We ran r2SCAN+rVV10 on an individual Nb atom on the (110) surface of W and found that its distance to the nearest W atom (at the easiest hop's saddle) is 2.47 Å, its height above the clean surface's outermost atom (at the easiest hop's saddle) is 1.98 Å, its Bader charge (at the easiest hop's saddle) is 0.44 e and its magnitude of its Hirshfeld spin moment (at the easiest hop's saddle) is 0.00 μB.